Calculated properties

Calculations on thermal ALD of Ir on Ir(111) from Ir(CH2CHCH2)3, then CH3CH(CH3)OH (doses: 10 Pa for 2 s then 100 Pa for 10 s, with 5 s purges) with a mean-field microkinetic model on optB88-vdW//rev-vdW-DF2 (worse than guessing on published processes) (remark: this model missed its lab check; the precursor already loosens a ligand as it lands; the model has no sink for the precursor's carbon, so any that stays limits growth; no growth of Ir, with solid C favoured; that may be false, as this functional puts deposition too far uphill; not yet steady) yield a net number of Ir atoms deposited per unit area per cycle at 100 °C of 0.00 atoms/nm².